| compound | symmetry | system | functional | remark | result | observed |
|---|---|---|---|---|---|---|
| ZnVN₂ (zinc vanadium nitride) | R-3m, No. 166 | - | DFT (r2SCAN) | - | density 6.488 g/cm³; mean distance to the nearest neighbour 2.068 Å; lattice constant a 2.901 Å; lattice constant c 15.21 Å; mean distance from the Zn site to its 6 nearest neighbours 2.172 Å | - |
| ordered MgSn₀.₅Ge₀.₅As₀.₅P₁.₅ | P1, No. 1 | - | DFT (r2SCAN) | - | mean distance from As to its 4 nearest neighbours 2.562 Å | - |
| Zr₂NbRuN₄ (zirconium niobium ruthenium nitride) | Pmm2, No. 25 | - | PET-OMat-S (machine-learned potential) | - | lowest optical phonon at the zone centre (negative if imaginary) -42.31 cm⁻¹ | - |
| CsRbLi2S2 | P4mm | - | r²SCAN+D3(BJ) | - | formation energy -1.5 eV/atom | - |
| VReS3Se | P3m1 | - | HSE06+D3(BJ) | - | volume 16 Å³/atom | - |
| Mn-Ga-Al compound MnGaAl | P4₂/mmc, No. 131 | - | SevenNet-l3i5 (machine-learned potential) | - | volume 16 Å³/atom | - |
| WAlO4 | Cmmm | - | DFT (LDA) | - | lowest optical phonon at the zone centre (negative if imaginary) 127.9 cm⁻¹ | - |
| CuO | Pca21 | on the lattice of SnO | DFT (r2SCAN) | - | density of states within about 0.4 eV of the Fermi level 0.377 states/eV per atom; spin polarisation near the Fermi level -47.04 %; largest spin moment on one atom 0.540 μB | unstrained CuO (C2/c): ordered moment 0.65 μB (for Cu) |
| ZnCd5O6 | R32 | - | OFR2 | doubtful: the cell and its end members may not have kept one structure | energy of mixing from CdO and ZnO in the P63/mmc structure 20.34 meV/atom | - |
| TiAl3-type VPd₃ | - | -2% (001) biaxial strain | PBEsol+DMFT | - | largest lasting moment of a d shell in the paramagnet 0.961 μB; largest instantaneous moment of a d shell 2.176 μB; mass enhancement of the quasiparticles 1.715 | - |
| cotunnite-type BaH₂ | - | - | DFT (r2SCAN) | - | bulk modulus 31 GPa | - |
| W₂AlC (tungsten aluminum carbide) | P6₃/mmc, No. 194 | - | DFT (r2SCAN) | - | formation energy 0.0 eV/atom | - |
| ordered Ga₀.₇₅Al₀.₂₅N | R3m, No. 160 | under uniaxial strain of +0.8% in the [11-20] direction | r²SCAN+rVV10 | - | volume 11 Å³/atom | - |
| Mn₂CSb | P6₃/mmc, No. 194 | - | DFT-PBEsol | - | lowest optical phonon at the zone centre (negative if imaginary) 26.07 cm⁻¹ | - |
| ScB₃N₄ | P-4m2, No. 115 | - | PET-OMat-S (machine-learned potential) | without LO-TO splitting | highest zone-center phonon frequency 1092 cm-1 | - |
| Ti-Rh compound Ti₂Rh | I4/mmm, No. 139 | +1% (100) biaxial strain | AM05 | without LO-TO splitting | highest zone-center phonon frequency 341 cm-1 | - |
| SnSiO4 | I-4 | - | PET-OMat-S (machine-learned potential) | - | volume 18 Å³/atom | - |
| Ba2MnZn2As2O2 | I4/mmm | - | hybrid DFT (HSE06) | - | net magnetic moment 0.6 μB/atom | - |
| CsLaPbF6 | P3 | - | r²SCAN+rVV10 | doubtful | hole mass (harmonic mean over directions) 3.183 m_e | - |
| ordered PbS₀.₂Se₀.₈ | I4/mmm, No. 139 | - | WC | - | theoretical band gap 0.3 eV | - |
| BaSrLuBiO₆ | F-43m, No. 216 | - | BLYP+D3 | - | highest zone-centre vibration of the computed cell 673.8 cm⁻¹ | - |
| Ir-Co-Al compound Ir₂CoAl₃ | P-3m1, No. 164 | - | DFT (LDA) | - | density of states within about 0.2 eV of the Fermi level 0.461 states/eV per atom | - |
| Ra2ZnTeO6 | Fm-3m | - | DFT (r2SCAN) | - | lowest optical phonon at the zone centre (negative if imaginary) 103.7 cm⁻¹ | - |
| GeSi₂ | P-3m1, No. 164 | +0.5% (0001) biaxial strain | Tersoff (force field) | - | energy relative to the unstrained cell 0.661 meV/atom; mean in-plane stress, positive in tension 1.011 GPa | - |
| VNbCN | I41md | - | mBEEF | - | volume 10 Å³/atom | - |
| GaNbO₄ (gallium niobium oxide) | F-43m, No. 216 | under uniaxial strain of -0.75% in the [110] direction | DFT (r2SCAN) | - | energy relative to the unstrained cell 0.236 meV/atom; uniaxial stress, positive in tension -0.402 GPa | - |
| Cu2Al | C2/m | on the lattice of Ag2Al | DFT (r2SCAN) | - | mean distance to the nearest neighbour 2.746 Å; mean distance from the Cu site to its 12 nearest neighbours 2.854 Å | - |
| Rb2InGaH4 | Amm2 | - | r²SCAN+D4 | doubtful | hole mass (harmonic mean over directions) 0.269 m_e | - |
| MAX-phase Zr₂InN | - | uniaxially strained by +1.5% along [0001], zero transverse strain | hybrid DFT (HSE06) | - | theoretical band gap 0.0 eV | - |
| SrYNO | P4/mmm | - | SCAN | - | theoretical smallest direct gap 0.994 eV | - |
| BaCu3O4 | Cmmm | - | DFT (r2SCAN) | doubtful: two programs disagree under PBEsol | longest distance from Cu to its first shell of neighbours 1.937 Å | - |
| ordered K₀.₅Na₀.₅O₃At | R3, No. 146 | - | optB88-vdW | doubtful: it includes the strain energy of another functional's geometry | energy of mixing from KO3At and NaO3At in the R3c structure 15.01 meV/atom | - |